Calculated properties

TASK on r2SCAN+rVV10 geometries gives (001)-oriented polar orthorhombic HfO2 (space group Pca2_1) between short-circuited titanium-terminated TiN(111) electrodes (8 cation planes thick, rock-salt TiN strained to fit the film, abrupt single-domain model, polarization counted from cubic fluorite, with 1 O removed for each outermost cation at its top interface, polarized away from the top interface) (remark: the same calculation in HSE06 missed its lab check) an electron barrier (interface that the polarization points away from) of 1.78 eV, an electron barrier (interface that the polarization points toward) of 1.69 eV, a hole barrier (interface that the polarization points away from) of 4.06 eV and a hole barrier (interface that the polarization points toward) of 4.15 eV.